Cd3 Ga1 In1 O6 [No. 160], nitrogen-for-oxygen substitution (N_O) (site 5 of 6), doped with 4.17% nitrogen; r2SCAN; unit-cell parameter a: 3.462 angstrom; lattice constant c: 44.65 angstrom; mean dopant-site bond length (CN = 4): 2.243 angstrom; volume change per atom: 0.318 %
Ge1 Ni5 Sn1 [No. 123], antimony-for-germanium substitution (Sb_Ge), 1-in-4 replacement; PBEsol; substitution energy E_sub: 0.81 eV
B1 Co6 Pb2 [No. 225]; LDA; density of states within about 0.4 eV of the Fermi energy: 1.504 states/eV per atom; spin polarisation of the electronic states near the Fermi level: -44.52 %; maximum spin magnetic moment on a single atom: 0.568 Bohr magnetons
Mg14MnBi [P-6m2], neutral Mn-on-Mg antisite (next to 10 Mg and 2 Mn), 32-atom cell; r2SCAN+rVV10 (remark: doubtful); total spin moment per cell: 11.48 Bohr magnetons